Q: What does r²SCAN on HSE06 geometries give for the S<sub>O</sub>–Zr<sub>Hf</sub> pair in monoclinic HfO<sub>2</sub> (charge +1, spin 1/2, on the O site with 3 Hf at a mean 2.08 Å, about C1 symmetry, nucleus: Hf with 6 O at 2.06 to 2.18 Å and 1 S at 2.44 Å, 2.44 Å from the atom with the most spin) (remark: this charge is never the stable one)?
A: The spin-up minus spin-down electron count in the atom's Voronoi cell is -0.003 electrons.

Task: estimate the RPBE on r²SCAN geometries result for the recoil ejection of Si from the surface of amorphous SiO2 with 4.1 Si-CH3 per nm² (kick along the outward normal to the Si atom, which has 4 Si-O bonds to the surface and lies 5.60 Å below the highest atom, 1.45 nm² cell at 0 K) (remark: not checked against measurements; a learned potential made the glass).
Answer: vertical dissociation energy for removing a neutral silicon atom at fixed geometry 19.62 eV

Q: What does r²SCAN+rVV10 give for the reaction La(NH2)2* + F* → La vacancy + LaF(NH2)2(g) at a top La atom (originally bonded to 9 F) on LaF3(0001) (1.33 nm² cell) (remark: not checked against measurements; a state may be metastable)?
A: The desorption energy (E<sub>des</sub>) of the etch product is 6.25 eV.

Task: estimate the r²SCAN+rVV10 on rescaled PBEsol geometries result for Ni(112) surface [#225] (off-cut from (111), not reconstructed) (remark: not checked against measurements).
Answer: work function φ 4.67 eV
Experimentally, Ni (Fm-3m) has a work function of 5.15 eV (clean metal electrode).

Task: estimate the rev-vdW-DF2 on r²SCAN+rVV10 geometries result for the reaction Si-O + H2S → Si-SH + H-O of one molecule with one Si-O bond in fluorosilicate glass (SiOF) with 7% F (modelled as Si36F8O68) (at one 1.63 Å bond picked for a low product, with the attacked Si bonded to 4 O, and the leaving O to 2 Si at an angle of 128° to the bond) (remark: barely checked against measurements; the glass is a bond-switching model; probably about 0.2 eV too low, to judge by coupled cluster on molecules).
Answer: relative TS energy ΔE<sub>TS</sub> (w.r.t. the gas-phase reactant and guest-free glass) 2.73 eV and E<sub>act</sub> with respect to the molecule's most favorable state next to the bond 2.59 eV

Task: estimate the DFT-PBEsol result for ZrC [#225] (fully relaxed (001)[110] shear deformation) (remark: not checked against measurements).
Answer: engineering shear strain at peak shear stress 28 %

Task: estimate the r²SCAN on r²SCAN+rVV10 geometries result for γ-InSe in space group R3m with Si on 2% of its In sites, N(Si) = 3.4×10²⁰ cm⁻³ (bulk, supercell with neutral dopants, site next to 3 Se and 1 In in the lower (−z) half-layer, fixed undoped r2SCAN+rVV10 lattice, Wyckoff site symmetry 3m, spin-orbit coupling omitted) (remark: the same calculation in HSE06 missed its lab check; another form is close in energy, and other methods may prefer it).
Answer: calculated ΔE<sub>g</sub> on doping (host-like band edges) -0.024 eV

Task: estimate the LAK on r²SCAN geometries result for an O atom (bonded to 3 Ga; 2.98 Å from the defect) at an O vacancy (charge 0; the missing O was bonded to 1 In and 2 Ga; nearest metals Ga at 1.7 Å, Ga at 1.8 Å, In at 2.6 Å, In at 3.2 Å and Zn at 3.5 Å) in a-In–Ga–Zn–O with cation ratio In:Ga:Zn = 2:3:1 (remark: such values missed their lab check; a learned potential made the glass).
Answer: C_Q(¹⁷O) 4.12 MHz

Task: estimate the DFT-PBEsol result for Cr at the Ru/TiN coincidence phase boundary, (0001) plane of Ru against the N-terminated (111) plane of TiN (one impurity atom per 1.01 nm², near-coincidence match of 16:13 surface cells, in-plane rotation 13.9°, misfit accommodated by straining TiN 0.3% and 0.3%) (remark: the same calculation in r2SCAN missed its lab check; an idealized interface, with no sites tried inside the TiN).
Answer: Rice-Wang embrittlement energy per solute atom, signed negative for embrittlers and positive for cohesion enhancers, solute ending up on the TiN fracture surface -0.55 eV

Q: What does DFT-HSE06 give for a K<sub>As</sub> center in monoclinic As<sub>2</sub>Te<sub>3</sub> (at the 4i position with 3 Te nearest neighbours, average bond length 2.67 Å, with elemental reservoirs) (remark: a lower state may be missing; not checked against measurements)?
A: The defect formation energy with E<sub>F</sub> halfway between the VBM and CBM is -0.98 eV, the defect charge state q (E<sub>F</sub> at midgap) is -2 e and the defect formation energy of the -2 charge state for E<sub>F</sub> at the valence band edge is -0.25 eV.

Q: What does PBEsol on r²SCAN geometries give for Sb on Ni's site in NiSi [Pnma] (remark: not checked against measurements)?
A: The Sb impurity formation energy, referenced to bulk Sb and bulk Ni is 4.95 eV.

Task: estimate the ωB97M-V//ωB97X-D3(BJ) result for gaseous CrO2(OH)(OtBu) (name: (tert-butoxo)(hydroxo)dioxochromium).
Answer: anion energy change on optimisation from the neutral molecule's geometry -0.79 eV